DFT results

According to revTPSS, cubic CoPtSi [F4̄3m] (lattice parameters set to IrPtSi values) has a magnetic moment of 0.00 μB per atom.
At the MS-B86bl level, tetragonal TiTaCo₂Ge₂ [P4mm] (lattice parameters set to TiTaV₂Ge₂ values) shows a magnetic moment of 0.54 μB per atom.
At the HISS level, cubic MnPb [P2₁3] shows a magnetic moment of 2.19 μB per atom.
According to PBEsol+SOC, rhombohedral Na₃MnH₆ [R3̄] has a magnetic moment of 0.20 μB per atom.
According to PBEsol, TiIrCoAl [F-43m] (at 12 GPa) has a magnetic moment of 0.25 μB per atom.
According to HSE06, orthorhombic Co₄GaAl₂Sn [Pmmm] has a magnetic moment of 0.40 μB per atom.
At the PBEsol level, tetragonal Cu₂SiO₄ [I4̄2d] (under biaxial strain of +0.8% in the (001) plane) shows a magnetic moment of 0.15 μB per atom.
According to r2SCAN, tetragonal Y₂CoCuC [P4/mmm] (lattice parameters set to Y₂CoPdC values) has a magnetic moment of 0.00 μB per atom.